Simulation summary

RbMgP [P4/nmm] by TASK => conduction-band effective mass 0.42 m₀
beta-MgMoO4 by PBEsol => conduction-band effective mass 3.22 m₀
ordered SnS0.5Se0.5 [Pmc2_1] by LDA => conduction-band effective mass 0.23 m₀
C6H3Cl3 [C2/c], (001) in-plane biaxial strain of -1.6% by r2SCAN+rVV10 => conduction-band effective mass 3.20 m₀
AgAuCdSiS4 [I-4] by AM05 => conduction-band effective mass 0.14 m₀
ThSnSe3 [P21/m] by MS1 => conduction-band effective mass 1.16 m₀
Y2C3N6 [C2/m], +2% strain along [010], no Poisson relaxation by r2SCAN => conduction-band effective mass 0.80 m₀
YLa2O4Cl [P4/mmm] by PBEsol => conduction-band effective mass 0.60 m₀